{"formula": "triclinic RbSbS2", "sg": "No. 2", "case": "(0 1 0)-oriented surface, 9.2 Å slab", "xc": "HSE06", "electron affinity [eV]": 2.8}
{"formula": "orthorhombic Hg3STe2", "sg": "No. 44", "case": "(0 1 0)-oriented surface, 6.7 Å slab", "xc": "r2SCAN", "electron affinity [eV]": 4.2}
{"formula": "cubic RbKMnF6", "sg": "No. 216", "case": "(1 1 0)-oriented surface, 11.8 Å slab", "xc": "vdW-DF-C09", "electron affinity [eV]": 4.5}
{"formula": "MgZn2Se2Te", "sg": "Imm2", "case": "(100) surface, 8.3 Å film", "xc": "PBEsol", "electron affinity [eV]": 3.6}
{"formula": "monoclinic ordered MoSe1.5Te0.5", "sg": "No. 10", "case": "sheet, 3L", "xc": "r2SCAN+D3(BJ)", "remark": "doubtful", "electron affinity [eV]": 4.3}
{"formula": "GaBr2", "case": "(001) film, thickness ~10 Å, I replacing the outermost Br atoms", "xc": "r2SCAN+rVV10", "electron affinity [eV]": 3.6}
{"formula": "tetragonal BeAg2I4", "sg": "No. 121", "case": "(1 0 1)-oriented surface, 11.2 Å slab", "xc": "HSE06", "electron affinity [eV]": 2.9}
{"formula": "Ga3N2P", "sg": "P31m", "case": "(10-10) surface, 10.2 Å film", "xc": "HSE06", "electron affinity [eV]": 3.9}
{"formula": "rhombohedral GaAl4AsSb4", "sg": "No. 160", "case": "(11-20)-oriented surface, 6.4 Å slab", "xc": "PBEsol+D3(BJ)", "electron affinity [eV]": 4.8}
{"formula": "wolframite-type FeVO4", "sg": "P2/c", "case": "(001) surface, 7.1 Å film", "xc": "PBEsol", "remark": "not the ground state", "electron affinity [eV]": 5.9}
{"formula": "In5NAs3Sb", "sg": "R3m", "case": "(11-20) surface, 8.4 Å film", "xc": "SG4", "electron affinity [eV]": 4.2}
{"formula": "tetragonal ReCr2O6", "sg": "No. 136", "case": "(1 0 1)-oriented surface, 8.0 Å slab", "xc": "r2SCAN", "electron affinity [eV]": 4.1}